Formula & Space group & Case & Theory & Result \\
\hline
half-Heusler ScAuSn & F-43m & -3% uniaxial strain along [001] & r2SCAN meta-GGA & density 8.930 g/cm³; mean distance to the nearest neighbour 2.794 Å; shortest distance from Au to its first shell of neighbours 2.794 Å; longest distance from Au to its first shell of neighbours 2.794 Å; mean transverse strain 1.036 % \\
MgZn₃Se₂Te₂ & Cm, No. 8 & - & HSE06 hybrid DFT & density 4.878 g/cm³; mean distance to the nearest neighbour 2.531 Å; lattice constant a 15.67 Å; lattice constant b 4.238 Å; lattice constant c 7.351 Å; β of the conventional cell 117.9 ° \\
Ca₄N₂ClI & P6̄m2, No. 187 & uniaxially strained by -1% along [112̄0] & DFT (PBEsol) & energy relative to the unstrained cell 0.726 meV/atom; uniaxial stress, positive in tension -1.159 GPa \\
ZrPdCuSn & F4̄3m, No. 216 & - & PET-MAD-S 1.6 (machine-learned potential) & volume 17 Å³/atom \\